## gas-phase reaction PH2Cl → PH + HCl
CCSD(T)//ωB97M-V results
remark: not checked against measurements; the products need a change of spin
activation enthalpy at 298 K (one step): 285.2 kJ/mol

## isolated neutral Cu–La atom pair, lowest-energy state found, zero impact parameter, as a function of c.m. collision energy
scalar-relativistic CCSD(T) results
remark: not checked against measurements
distance of closest approach (at 100 eV): 1.091 Å
distance of closest approach (at 300 eV): 0.871 Å
distance of closest approach (at 1000 eV): 0.643 Å
distance of closest approach (at 3000 eV): 0.4593 Å